Task: estimate the PBEsol result for GaCd2AgSe4 [Cm, #8] ((010) in-plane biaxial strain of +1%).
Answer: energy relative to the unstrained cell 1.045 meV/atom and mean in-plane stress, positive in tension 0.724 GPa

Q: What does rev-vdW-DF2 give for PtSeS [P2/m] (P2/m order with 58% unlike pairs)?
A: The energy relative to the P2/m order with 67% unlike pairs is 1.988 meV/atom.

Q: What does PBEsol give for CdPb5SeTe5 [P3m1, #156] (at the lattice parameters of Pb5ZnSeTe5)?
A: The calculated smallest direct gap is 0.588 eV.

Task: estimate the rev-vdW-DF2 result for In5H9 [I4mm].
Answer: density of states within about 0.4 eV of the Fermi level 0.207 states/eV per atom

Task: estimate the SCAN result for ZrAuIn [P42/mmc].
Answer: calculated band gap 0.0 eV

Q: What does PET-OMAD-S (machine-learned potential) give for RuAlTa [Pmma, #51]?
A: The volume is 15 Å³ per atom.

Q: What does HSE06 give for L12 Fe3Ga [Pm-3m] (-1.5% uniaxial strain along [111])?
A: The net moment is 2.0 μB per atom.

Task: estimate the PBE0-1/3 result for NiLaBaSbO6 [Cm, #8] (pressure: 4 GPa).
Answer: calculated band gap 5.9 eV

Task: estimate the r2SCAN result for PtCoF6 [P-31c, #163] (remark: doubtful).
Answer: mean electron mass 2.01 electron masses

Task: estimate the PBEsol+SOC result for CuCoAs [P4/nmm, #129].
Answer: net moment 0.1 μB per atom

Task: estimate the r2SCAN result for Pd4V3Ta [P-1, #2].
Answer: volume 15 Å³ per atom

Q: What does PBEsol give for Ga2Ir3Fe [P4/mmm, #123] ((110) in-plane biaxial strain of -1%)?
A: The lattice constant a is 2.995 Å, the lattice constant c is 8.952 Å, the density is 15.97 g/cm³, the mean distance to the nearest neighbour is 2.563 Å, the shortest distance from Ir to its first shell of neighbours is 2.553 Å and the longest distance from Ir to its first shell of neighbours is 2.627 Å.

Q: What does MS-PBEl give for Mg2Hg3S4Se [Imm2] (remark: doubtful: it includes the strain energy of another functional's geometry)?
A: The energy of formation is -0.6 eV per atom.

Task: estimate the PBEsol+DMFT result for PdNbTa [P4/nmm, #129].
Answer: largest lasting moment of a d shell in the paramagnet 0.104 μB, largest instantaneous moment of a d shell 1.726 μB and mass enhancement of the quasiparticles 1.050

Q: What does mBJ give for CsRbLi2SnO4 [P-1] (remark: doubtful)?
A: The hole mass (harmonic mean over directions) is 5.210 m_e.

Q: What does BEEF-vdW give for Sn2CaTe3 [P-3m1, #164] ((0001) in-plane biaxial strain of +1%)?
A: The volume is 35 Å³ per atom.

Task: estimate the PBEsol result for BiLi2TlCl6 [R-3, #148] (pressure: 1 GPa).
Answer: calculated smallest direct gap 3.046 eV

Task: estimate the r2SCAN result for Ti3SiB [Cmcm] (at 2 GPa).
Answer: density of states within about 0.2 eV of the Fermi level 0.636 states/eV per atom

Q: What does PET-OMAD-S (machine-learned potential) give for Sn3CdSe4 [R-3m, #166]?
A: The energy of formation is -0.4 eV per atom.

Q: What does N12 give for PbNbTiHf [P4mm, #99]?
A: The elastic constant C13 is 88.90 GPa, the elastic constant C33 is 162.5 GPa, the elastic constant C44 is 61.43 GPa, the Poisson's ratio (Hill average) is 0.322, the longitudinal speed of sound in a polycrystal is 4.080 km/s and the transverse speed of sound in a polycrystal is 2.092 km/s.

Q: What does vdW-DF give for SnTiS2Se2 [C2/m, #12] ((100) in-plane biaxial strain of +1.6%)?
A: The density of states within about 0.2 eV of the Fermi level is 0.246 states/eV per atom.

Q: What does SCAN give for molybdenum trichloride [Pm-3m, #221]?
A: The density of states within about 0.2 eV of the Fermi level is 1.131 states/eV per atom and the mean Fermi velocity is 3.587 10⁵ m/s.

Task: estimate the sX-LDA result for a sheet of GeBiSbS4.
Answer: calculated smallest direct gap 0.629 eV

Q: What does rev-vdW-DF2 give for GePtS3Se [Pm, #6]?
A: The calculated smallest direct gap is 0.756 eV.